{"compound": "vacuum-separated ZrO2 (201) slab containing 7 cation planes and constructed from the antipolar orthorhombic structure (space group Pbca)", "system": "indexed on a 10.1 × 5.3 × 5.1 Å cell, bare", "method": "r²SCAN+rVV10", "remark": "not checked against measurements", "mean cation Bader charge in cation layer 1 (counted from the surface, mean of both faces) [e]": 2.60, "mean cation Bader charge in cation layer 2 (counted from the surface, mean of both faces) [e]": 2.66, "mean cation Bader charge in cation layer 3 (counted from the surface, mean of both faces) [e]": 2.67, "mean cation Bader charge in cation layer 4 (counted from the surface, mean of both faces) [e]": 2.68}
{"compound": "polar o-phase (Pca21) Hf0.5Zr0.5O2 (110) film with 10 layers of metal ions and vacuum on both sides", "system": "polar axis c, Hf and Zr in alternate planes, bare", "method": "r²SCAN+rVV10", "remark": "not checked against measurements", "mean cation Bader charge in cation layer 1 (counted from the surface, mean of both faces) [e]": 2.59, "mean cation Bader charge in cation layer 2 (counted from the surface, mean of both faces) [e]": 2.66, "mean cation Bader charge in cation layer 3 (counted from the surface, mean of both faces) [e]": 2.67, "mean cation Bader charge in cation layer 4 (counted from the surface, mean of both faces) [e]": 2.67, "mean cation Bader charge in cation layer 5 (counted from the surface, mean of both faces) [e]": 2.67}
{"compound": "a free-standing (100) film of 7 cation layers cut from antipolar orthorhombic (Pbca) HfO2", "system": "indexed on a 10.0 × 5.2 × 5.0 Å cell, bare", "method": "r²SCAN+rVV10", "remark": "not checked against measurements", "mean cation Bader charge in cation layer 1 (counted from the face with the higher vacuum level) [e]": 2.57, "mean cation Bader charge in cation layer 2 (counted from the face with the higher vacuum level) [e]": 2.65, "mean cation Bader charge in cation layer 3 (counted from the face with the higher vacuum level) [e]": 2.66, "mean cation Bader charge in cation layer 4 (counted from the face with the higher vacuum level) [e]": 2.66, "mean cation Bader charge in cation layer 5 (counted from the face with the higher vacuum level) [e]": 2.66, "mean cation Bader charge in cation layer 6 (counted from the face with the higher vacuum level) [e]": 2.64}